Calculated properties

According to DFT-HSE06, GeLa2Ni3 [P-6m2] (-0.5% biaxial strain in the (0001) plane) has a volume of 20 Å³/atom.